compound; case; theory; shortest interfacial Ta–Si bond, adsorbate Ta to surface Si [Å]; d_min(Ta_ads-Ta_surf) [Å]; longest Ta-C bond length in the adsorbate [Å]; d_max(C-C) within the adsorbate [Å]
TaCp adsorbed on Si-terminated TaSi2(10-12) precovered with 11.8 Si per nm²; 1.53 nm² surface supercell; rev-vdW-DF2; 2.55; 3.42; 2.43; 1.43